First-principles data

crystal  space group  system  method  remark  energy of substitution [eV]
titanite-type CaGe2O5  C2/c  Ga replacing Ge (6-fold site), 1 of 8 replaced  MS-PBEl  doubtful: it includes the strain energy of another functional's geometry  1.38
HgInCl  I4/mmm  Zn substituting for In, 1 in 10  rVV10  -  1.02